First-principles data

AlInP₂(112) [zincblende (110)] covered by TiO₂(112) [I4₁/amd] by r2SCAN+rVV10 -> W_sep 0.849 J m⁻², d_min (film–substrate) 1.74 Å, dipole-induced potential shift at the interface -0.0448 eV
Pm-3m TiRe(110) on Fm-3m MgO(100) by r2SCAN+rVV10 -> d_min (film–substrate) 1.99 Å, dipole-induced potential shift at the interface 2.23 eV
Lu₂O₃(110) covered by CuCl(110) by r2SCAN+rVV10 -> W_sep 1.23 J m⁻², d_min (film–substrate) 1.88 Å, dipole-induced potential shift at the interface 1.97 eV
Fm-3m YSb(100) on F-43m BAs(100), fit 2 by r2SCAN+rVV10 -> d_min (film–substrate) 2.59 Å
LuB3 (Pbam) by r²SCAN -> mass density 7.65 g/cc, energy above the convex hull of competing phases 241 meV per atom, cohesive energy of the solid 6.15 eV atom⁻¹, total DOS at the Fermi energy 0.31 per eV per atom
TaV5C4 (C2/m) by r²SCAN (remark: the crystal is unstable) -> energy released on reaction with solid Cu 0.16 eV per Cu atom
NaI(100)/ScAuSn(100) stack by r2SCAN+rVV10 with HSE06 band edges -> barrier height for holes going from NaI to ScAuSn -3.63 eV, barrier height for electrons going from ScAuSn to NaI 0.678 eV
AlN(101̄0) covered by hexagonal NbN(101̄0) by r2SCAN+rVV10 (remark: this method failed a lab check: work of separation) -> W_sep 1.35 J m⁻²
Fm-3m PbSe(100) on Fm-3m KCl(100) by r2SCAN+rVV10 -> W_sep 0.439 J m⁻², d_min (film–substrate) 3.26 Å, dipole-induced potential shift at the interface 0.847 eV
monoclinic YHfZr₇Al₃ (P2₁/m) by r²SCAN -> theoretical E_gap 0.00 eV
cubic ZnS(110)/LaGaO₃(001) stack by r2SCAN+rVV10 with HSE06 band edges -> barrier height for holes going from ZnS to LaGaO₃ 1.87 eV, barrier height for electrons going from LaGaO₃ to ZnS -0.234 eV
Ge₄As₂Te₇(0001) covered by MgBr₂(0001) by r2SCAN+rVV10 -> W_sep 0.198 J m⁻², d_min (film–substrate) 3.76 Å, dipole-induced potential shift at the interface -0.0879 eV